DFT results

## iridium (Fm-3m), (111) cleavage through a layer of substitutional Rh on Ir sites, Rh coverage 3.91 atoms nm⁻² or 1 per 4 primitive 1×1 cells, no net cell charge, cleavage through a 2.22 Å interlayer gap
r2SCAN meta-GGA results
traction (at a rigid opening of 0.25 Å): 36.6 GPa
traction (at a rigid opening of 0.45 Å): 41.8 GPa
traction (at a rigid opening of 0.65 Å): 38.3 GPa
traction (at a rigid opening of 0.9 Å): 30.1 GPa
traction (at a rigid opening of 1.4 Å): 15.1 GPa
traction (at a rigid opening of 2.2 Å): 4.34 GPa

## Pd<sub>2</sub>Al<sub>3</sub> (P-3m1), (10-10) cleavage, D5₁₃ lattice, split between planes spaced 1.22 Å, with an Al surface layer on one side and a mixed Pd,Al surface layer on the opposite side
r2SCAN meta-GGA results
traction (at a rigid opening of 1.4 Å): 12.7 GPa
traction (at a rigid opening of 1.9 Å): 7.74 GPa
traction (at a rigid opening of 2.6 Å): 3.62 GPa
traction (at a rigid opening of 3.6 Å): 1.01 GPa